Sc6Se3Te2O in C2/m, No. 12
functional: r²SCAN+D3(BJ)
formation energy: -1.8 eV atom⁻¹

ScIn2Te2S2 in Cm
functional: hybrid DFT (HSE06)
formation energy: -0.9 eV atom⁻¹

Ta5W in C2/m
functional: hybrid DFT (HSE06)
formation energy: 0.0 eV atom⁻¹

Mg2NH in R-3m
functional: PET-OMat-S (machine-learned potential)
formation energy: -0.5 eV atom⁻¹

BaB2HfO6 in R-3c, No. 167
functional: DFT (r2SCAN)
formation energy: -3.2 eV atom⁻¹

Li2AuH5 in I4mm
functional: DFT (r2SCAN)
formation energy: -0.1 eV atom⁻¹

CdHgZn3S5 in R3m
functional: PET-OMat-S+D3(BJ) (machine-learned potential)
formation energy: -0.7 eV atom⁻¹

SnRbH in P21/m, No. 11
functional: rSCAN
remark: doubtful: it includes the strain energy of another functional's geometry
formation energy: -0.3 eV atom⁻¹

GaTlCl5F in P1, No. 1
functional: rev-vdW-DF2
remark: doubtful: it includes the strain energy of another functional's geometry
formation energy: -1.1 eV atom⁻¹

SnGe5 in P3m1, No. 156
functional: PET-OMat-S (machine-learned potential)
formation energy: 0.0 eV atom⁻¹

AlCd2PN4 in Pmn21, No. 31
functional: DFT (LDA)
remark: doubtful: it includes the strain energy of another functional's geometry
formation energy: -0.7 eV atom⁻¹

Cr3Co4Zn in R-3m
functional: hybrid DFT (HSE06)
remark: doubtful: the cell isn't fully relaxed
formation energy: 0.4 eV atom⁻¹

K2H2Te in C2/c
functional: hybrid DFT (HSE06)
formation energy: -0.7 eV atom⁻¹

TiCdBaSe4 in P4/nbm, No. 125
functional: DFT (r2SCAN)
formation energy: -1.4 eV atom⁻¹

MgSc3Mn2 in P4/mmm
functional: hybrid DFT (HSE06)
remark: doubtful: it relaxed to a cell whose proportions differ from the given one's by over 8%
formation energy: -0.1 eV atom⁻¹

CaSr3SO3 in Amm2, No. 38
functional: hybrid DFT (HSE06)
remark: doubtful: it includes the strain energy of another functional's geometry
formation energy: -2.6 eV atom⁻¹